Calculated properties

At the binary-encounter-Bethe (BEB) theory on G0W0 levels//ωB97X-D3(BJ) level, gaseous AlMe2(tBu) (name: (tert-butyl)dimethylaluminium) (remark: not checked against measurements) shows a 10 eV total electron ionisation (EI) cross-section of 0.208 Å², a 12 eV total electron ionisation (EI) cross-section of 0.909 Å², a 15 eV total electron ionisation (EI) cross-section of 3.25 Å², a 20 eV total electron ionisation (EI) cross-section of 8.60 Å², a 30 eV total electron ionisation (EI) cross-section of 15.9 Å² and a 50 eV total electron ionisation (EI) cross-section of 21.3 Å².
At the TASK level, Hf replacing Si near the interface of (100)-oriented orthorhombic Hf0.5Zr0.5O2 on amorphous SiO2 (1.0 Å into the amorphous SiO2 from interface 2, at a site bonded to 5 O) (remark: one site in one model; shallow levels aren't counted) shows a stable charge q for EF at the VBM of orthorhombic Hf0.5Zr0.5O2 of 2 e and an equilibrium defect charge state for EF at the orthorhombic Hf0.5Zr0.5O2 CBM of 0.00 e.
According to r²SCAN+rVV10, an O DB (two Al backbonds) + H near the a-Al2O3/ML-WSe2 interface (1.5 Å into the amorphous Al2O3 from interface 1) (remark: one site in one model; a lower structure may be missing; not checked against measurements) has a reaction energy for passivation exchanging atoms with gas-phase H2, Fermi level at mid-gap of monolayer WSe2, exothermic negative of -1.67 eV.
According to r²SCAN ΔSCF on r²SCAN+rVV10 geometries, an F atom (bonded to B; one of 2 alike) of intact adsorbed BF3 on clean anatase TiO2(101) (coverage 0.86 per nm²) (remark: its lab check passed, but had no case like this) has a F 1s core-level binding energy (CLBE, from the surface's pre-adsorption vacuum level, aligned to one measured peak) of 690.94 eV.
According to PBEsol on HSE06 geometries, a substitutional osmium impurity at the gallium site in IGZO (P2/m) (Ga and Zn ordered in rows, charge 0, spin 3/2, about Cs symmetry, nucleus: In with 6 O at 2.14 to 2.24 Å, 3.63 Å from the atom with the most spin, mean of 2 alike) has a quadrupolar coupling constant CQ of ¹¹⁵In of 160 MHz and a local spin population from Voronoi analysis of 0.003 electrons.
According to r²SCAN+rVV10, the Wulff shape of antipolar orthorhombic (Pbca) ZrO2 (long axis a, with water at a chemical potential of -1.5 eV from a free molecule's energy at 0 K, built from the faces (001), (010), (011), (100), (201), (210), (211)) (remark: not checked against measurements) has a fraction of the total facet area that is (210) of 9 %.
At the RPBE//rev-vdW-DF2 level, the reaction SiClOC(CH3)(CHC(CH3)(O))* → SiOC(CH3)(CHC(CH3)(O))* + Cl* on Sc/Si-terminated ScSi(010) (axes c < a < b) (remark: the top lies below the separated reactants or products) shows an ETS − EIS, with the adsorbed reactant as initial state of -0.03 eV.
At the rev-vdW-DF2 level, a single Os adatom on bare InAs(110) (remark: the same calculation in r2SCAN+rVV10 missed its lab check on metal adatoms; a lower site may have been missed; the adatom is metastable, as it's lower once it enters or rearranges the surface) shows an Ead, free-atom reference (negative for exothermic adsorption) of -4.052 eV.